CoNi3Si4 (R3) was studied in PBE, where its DOS within ~0.2 eV of E_F equals 0.310 states/eV per atom.

monoclinic RbTaO3 (C2/m) (+3.6% uniaxial strain along [010], other dimensions held) was studied in PET-OMAD-S (machine-learned potential), where its strain energy equals 9.725 meV per atom and its tension-positive uniaxial stress equals 5.226 GPa.

SnSi2O6 (C2) (at 3 GPa) was studied in PBE, where its reciprocal of the direction-averaged inverse hole effective mass equals 2.961 m_0.

TaZrN2 (P-6m2) (in the unit cell of HfZrN2) was studied in LAK, where its DOS within ~0.2 eV of E_F equals 0.442 states/eV per atom.

A 2D sheet of ZnCl2 was studied in PBEsol, where its average nearest-neighbor distance equals 2.446 Å, its distance between the outermost atomic planes equals 2.725 Å, its cell parameter a equals 3.518 Å and its mean distance d_avg of the 6 nearest atoms from the Zn site equals 2.446 Å.

Experimentally, unstrained CrN (phase not stated) has an ordered moment of 2.36 μB (for Cr, 4.2 K, low-temperature distorted phase, neutron diffraction). CrN (I4/mmm) (+2% axial strain in the [001] direction) was studied in r2SCAN+rVV10, where its highest spin moment of any atom equals 2.564 μ_B.

Pb2TiSnO6 (I4/m) was studied in PBEsol (remark: without LO-TO splitting), where its highest phonon wavenumber at q = 0 (without LO–TO splitting) equals 763 1/cm.

Within PBE, NaLi2CuTiSe4 (P-42m) (-2% biaxial strain parallel to (001)) is found to have a cell parameter a of 6.165 Å, a c-axis length of 5.818 Å, a density of 3.486 g/cc, an average nearest-neighbor distance of 2.496 Å, a min. Li–1NN distance of 2.593 Å and a longest Li–neighbour distance in the first coordination sphere of 2.593 Å.

Within PBEsol, Hf3Si3N8 (R3) is found to have a computed lowest direct bandgap of 2.706 eV.

Ba3SrZr2O8 (Amm2) was studied in PBEsol, where its formation energy from the elements equals -3.22 eV atom⁻¹.

MgCdGa4O8 (F-43m) was studied in PBEsol, where its m_e* equals 0.24 m_0.

Within PBEsol, NaBiH6 (R-3) (+1.5% biaxial strain parallel to (0001)) (remark: doubtful) is found to have a DOS within ~0.2 eV of E_F of 0.073 states/eV per atom.

WFe2Al (Fm-3m) was studied in PBE (remark: not the ground state), where its cell parameter a equals 5.851 Å, its density equals 10.69 g/cc and its average nearest-neighbor distance equals 2.534 Å.

Within PBE+D3(BJ), MgAg2 (Immm) is found to have a DOS within ~0.4 eV of E_F of 0.303 states/eV per atom.

InGaAlSb3 (Imm2) (+0.5% axial strain in the [001] direction) was studied in PET-MAD-S 1.6 (machine-learned potential), where its strain energy equals 0.102 meV per atom and its tension-positive uniaxial stress equals 0.214 GPa.

Within PBE, HfZr2GeO8 (P-4m2) (at a pressure of 10 GPa) is found to have a computed VBM–CBM gap of 1.20 eV.

Within WC, PdNi (R-3m) is found to have a DOS within ~0.2 eV of E_F of 1.523 states/eV per atom, an average electron speed at the Fermi level of 3.055 10⁵ m/s, a degree of spin polarisation around E_F of -76.42 % and a highest spin moment of any atom of 0.840 μ_B.

Co5Ni3Si2Ge2 (Pmm2) was studied in AM05, where its computed VBM–CBM gap equals 0.00 eV.

Within vdW-DF-C09, KLaTi2O6 (Amm2) ((001) biaxial strain, ε_∥ = +2%, ε_⊥ = 0) is found to have a strain energy of 13.12 meV per atom and an average in-plane normal stress (+ tensile, − compressive) of 8.302 GPa.

As measured, unstrained HgGa2Se4 (defect chalcopyrite, I-4) has a band gap of 1.95 eV (298 K). Within GLLB-SC, defect chalcopyrite HgGa2Se4 (I-4) (-1% biaxial strain in the (110) plane) is found to have a computed VBM–CBM gap of 1.80 eV.

Hf3N2 (R3m) (+0.75% biaxial strain parallel to (0001)) was studied in PBEsol, where its volume equals 13.7 Å3/atom.

GeSiAs2O (Cc) (-3.6% biaxial strain parallel to (100)) was studied in LDA, where its m_e* equals 0.29 m_0.

Within PBE+U, VHfF7 (P2_1) is found to have a highest spin moment of any atom of 1.900 μ_B.

NiSi2 (Fm-3m) ([111] axis strained by +2%, remaining dimensions unchanged) was studied in PBE (remark: without LO-TO splitting), where its highest phonon wavenumber at q = 0 (without LO–TO splitting) equals 306 1/cm.